Computed values

Within LAK on r2SCAN geometries, an In atom (bonded to 6 O at 2.09 to 2.53 Å) in amorphous In-Ga-O with In:Ga = 2:1 (defect-free, melt-quenched sample 6) (remark: such values missed their lab check, which had only other elements; a learned potential made the glass) is found to have a quadrupole coupling C_Q of ¹¹⁵In of -208 MHz.

An In atom (bonded to 6 O; 3.89 Å from the defect) at an O vacancy holding one H (charge +1; as H on metal; the missing O was bonded to 1 In, 2 Ga and 1 Zn; nearest metals Ga at 1.8 Å, Zn at 2.2 Å, In at 2.4 Å, Ga at 3.1 Å and Zn at 3.5 Å) in amorphous phase of In-Ga-Zn-O with 2:3:1 cation stoichiometry was studied in r²SCAN (remark: such values missed their lab check, which had only other elements; a learned potential made the glass; includes a lasting rearrangement of the glass), where its quadrupole coupling C_Q of ¹¹⁵In equals 210 MHz and its field-gradient asymmetry η equals 0.36.

An In atom (with a share of the trapped electrons; neighbours O at 2.10, 2.12, 2.21 and 2.25 Å; H at 2.35 Å; nearest metal In at 2.99 Å; 1.93 Å from the defect) at an O vacancy with one H 2.5 Å away (charge -1; as H on metal; the missing O was bonded to 4 In; the metals nearest to the vacant site are In at 1.9 Å, In at 2.0 Å, In at 2.0 Å, In at 2.4 Å and In at 3.7 Å) in amorphous In-Ga-Zn oxide (In:Ga:Zn = 4:1:1) was studied in LAK on r2SCAN geometries (remark: such values missed their lab check, which had only other elements; a learned potential made the glass; the structure isn't a minimum in HSE06; it may ionize in a larger cell; metals trap two of the electrons, and in HSE06 such forms are almost never as stable as charge +1; includes a lasting rearrangement of the glass), where its quadrupole coupling C_Q of ¹¹⁵In equals -204 MHz and its field-gradient asymmetry η equals 0.44.

Within HSE06 on r2SCAN geometries, an In atom (bonded to 6 O; 3.73 Å from the defect) at an O vacancy (charge +2; the missing O was bonded to 3 In; nearest metals In at 2.0 Å, In at 2.1 Å, In at 2.2 Å, In at 3.4 Å and In at 3.6 Å) in In2O3 in the amorphous phase (remark: such values missed their lab check, which had only other elements; a learned potential made the glass) is found to have a quadrupole coupling C_Q of ¹¹⁵In of -238 MHz.

An In atom (bonded to 5 O and 1 H; to 5 O without the defect; 1.83 Å from the defect) at interstitial H (charge -1; as H on metal; nearest metals In at 1.7 Å, In at 1.8 Å, In at 2.7 Å, Zn at 3.4 Å and Zn at 3.6 Å) in amorphous In-Zn-O with In:Zn = 5:1 was studied in HSE06 on r2SCAN geometries (remark: such values missed their lab check, which had only other elements; a learned potential made the glass; usually not the lowest form at this charge), where its quadrupole coupling C_Q of ¹¹⁵In equals 216 MHz.

An In atom (bonded to 6 O; 2.63 Å from the defect) at interstitial H (charge -1; as a hydroxyl; nearest metals Ga at 2.4 Å, In at 2.6 Å, In at 2.7 Å, In at 2.8 Å and In at 2.9 Å) in amorphous In-Ga-O with In:Ga = 3:1 was studied in r²SCAN (remark: such values missed their lab check, which had only other elements; a learned potential made the glass; metals trap two of the electrons, and in HSE06 such forms are almost never as stable as charge +1; includes a lasting rearrangement of the glass), where its quadrupole coupling C_Q of ¹¹⁵In equals -239 MHz and its field-gradient asymmetry η equals 0.41.

An In atom (bonded to 5 O and 1 H; to 6 O without the defect; 1.97 Å from the defect) at an O vacancy holding one H (charge +1; as H on metal; the missing O was bonded to 3 In and 1 Zn; nearest metals Zn at 2.0 Å, In at 2.1 Å, In at 2.2 Å, In at 2.8 Å and In at 3.5 Å) in amorphous In-Zn-O with In:Zn = 2:1 was studied in LAK on r2SCAN geometries (remark: such values missed their lab check, which had only other elements; a learned potential made the glass), where its quadrupole coupling C_Q of ¹¹⁵In equals 71 MHz.

An In atom (bonded to 6 O at 2.10 to 2.29 Å) in amorphous phase of In-Ga-Zn-O with 3:2:1 cation stoichiometry (defect-free, melt-quenched sample 3) was studied in r2SCAN with semicore states (remark: such values missed their lab check, which had only other elements; a learned potential made the glass), where its quadrupole coupling C_Q of ¹¹⁵In equals -200 MHz.